Computed values

AgGaS2 (AGS), film, in (110) orientation,, ≈8-Å-thick layer with the outermost S substituted by Te, indices in the ordered crystal's lattice basis
functional: DFT-r2SCAN
electron affinity: 3.68 eV

alpha-SnO (P4/nmm), sheet, 1 layer
functional: DFT-r2SCAN
valence band maximum below the vacuum level: 5.72 eV
observed: SnO (P4/nmm): ionisation energy = 4.65 eV (film, p-type, measured in air, photoelectron spectroscopy in air)

CdZn5S6 (P3m1), neutral vacancy on the Zn sublattice (site 2 of 5), 36-atom simulation cell, with respect to the elemental phases
functional: PET-OMat-S+D3(BJ) (machine-learned potential)
E_f: 3.83 eV

Si2CO6 (C2)
functional: DFT-PBEsol
a-axis lattice constant: 7.562 angstrom
lattice constant b: 4.834 angstrom
length of lattice vector c: 5.084 angstrom
conventional unit cell angle β: 91.12 deg

cotunnite-type lead difluoride, (010) surface plane, 9.6 Å thick layer
functional: DFT-r2SCAN
valence band maximum below the vacuum level: 6.33 eV

CdHgSe2 (P3m1), (11-20) surface, 6.6 Å film
functional: DFT-HSE06
calculated E_gap: 2.12 eV

TaNbN2 (P-6m2), (11-20) surface plane, 8.9 Å thick layer
functional: optB88-vdW
remark: doubtful: it includes the strain energy of another functional's geometry
E_surf: 2.81 J/m2

NiFe (R-3m), (10-10) surface plane, 5.8 Å thick layer
functional: DFT (LDA)
remark: doubtful: it includes the strain energy of another functional's geometry
E_surf: 3.15 J/m2